First-principles data

r2SCAN meta-GGA run on cubic Sr6In2O (space group Fm-3m, cubic), -1% axial strain in the [111] direction finished: unit-cell edge length a = 10.66 angstrom, ρ_calc = 4.235 g/cc, average nearest-neighbor distance = 2.833 angstrom, d_min(Sr–first shell) = 2.570 angstrom, maximum distance from Sr to its first-shell neighbors = 2.570 angstrom, strain averaged over the two transverse directions = 0.196 %
DFT-LDA run on monoclinic Y4AsN2Se (space group P2/m, monoclinic) finished: volume per atom = 17.9 Å³ per atom